Computed values

At the HSEsol+SOC level, the (1 1 0) Ir$_{2}$Sc$_{3}$Mg surface (space group P4/mmm) (8.8 Å thick film) (remark: doubtful: it includes the strain energy of another functional's geometry) shows a surface energy per unit area of 1.66 J/m2. At the HISS level, the (010) surface of CdSiN2 (space group Pna21) (13.3 Å film) (remark: doubtful: it includes the strain energy of another functional's geometry) shows a surface energy per unit area of 1.96 J/m2. According to GGA-PBEsol, the (1 1 0) RuNbTa$_{2}$ surface (space group Fm$\bar{3}$m) (13.5 Å thick film) has a surface energy per unit area of 2.80 J/m2. At the GAM level, the (0 0 1) K$_{2}$TeSe$_{3}$ surface (space group P2$_{1}$/c) (12.5 Å thick film) (remark: doubtful: it includes the strain energy of another functional's geometry) shows a surface energy per unit area of 0.12 J/m2. According to MACE-MPA-0 (machine-learned potential), the (0 1 0) RhRuTe$_{4}$ surface (space group P2$_{1}$/c) (12.8 Å thick film) has a surface energy per unit area of 0.68 J/m2. According to GGA-PBEsol, the (0 0 1) ZnSb$_{2}$ surface (space group P2$_{1}$/c) (12.9 Å thick film) has a surface energy per unit area of 0.50 J/m2. At the HSE level, the (110) surface of Sc4AgZn (space group P4/mmm) (9.2 Å film) (remark: doubtful: it includes the strain energy of another functional's geometry) shows a surface energy per unit area of 1.11 J/m2. At the GGA-PBEsol level, the (1 0 1) face of yttrium titanium oxysulfide (Y$_{2}$Ti$_{2}$O$_{5}$S$_{2}$) (space group I4/mmm) (7.4 Å thick film) shows a surface energy per unit area of 0.98 J/m2. According to SCAN, the (11$\bar{2}$0) AlGaInAs$_{3}$ surface (space group P3m1) (4.1 Å thick film) (remark: doubtful: it includes the strain energy of another functional's geometry) has a surface energy per unit area of 0.54 J/m2. At the HSE level, the (1 1 1) Cs$_{2}$PoAt$_{6}$ surface (space group Fm$\bar{3}$m) (13.8 Å thick film) shows a surface energy per unit area of 0.04 J/m2. At the r²SCAN level, the (0 0 1) Co$_{2}$Cr surface (space group Cmcm) (5.9 Å thick film) (remark: doubtful) shows a surface energy per unit area of 2.43 J/m2. At the MACE-MPA-0 (machine-learned potential) level, the (0 0 1) WTa$_{2}$Ge$_{6}$ surface (space group C222) (13.4 Å thick film) shows a surface energy per unit area of 1.36 J/m2. At the MS1 level, the (11$\bar{2}$0) Ta$_{2}$CN surface (space group P$\bar{6}$m2) (7.4 Å thick film) (remark: doubtful: it includes the strain energy of another functional's geometry) shows a surface energy per unit area of 2.83 J/m2. According to MACE-MPA-0 (machine-learned potential), the (1 0 0) Ni$_{5}$Fe$_{2}$ surface (space group C2/m) (15.0 Å thick film) has a surface energy per unit area of 2.40 J/m2. At the GGA-PBEsol level, the (1 0 0) ZnMg$_{2}$N$_{2}$ surface (space group I4/mmm) (9.4 Å thick film) shows a surface energy per unit area of 1.67 J/m2. According to r²SCAN, the (010) surface of BaCo2Ga5 (space group Immm) (13.7 Å film) has a surface energy per unit area of 1.09 J/m2.